Computed values

PBEsol ΔSCF on r²SCAN+rVV10 geometries predicts that a surface Si atom (bonded to 3 Si, and to Sn of the adsorbate; 0.3 Å below the adsorbate-free surface's top heavy atom) beside reacted SnCl4 (split into Cl2Sn (on Si) and 2 × Cl (on Si)) on bare Si(100), with buckled dimers (p(2×2)) (coverage 0.85 per nm²) (remark: its lab check passed, but had no case like this; other products may be lower) has a Si 2p3/2 binding energy (referenced to the vacuum level of the adsorbate-free surface, calibrated to one measured line) of 104.47 eV and a Si 2p3/2 chemical shift referenced to the substrate's own Si 2p3/2 line of 0.13 eV.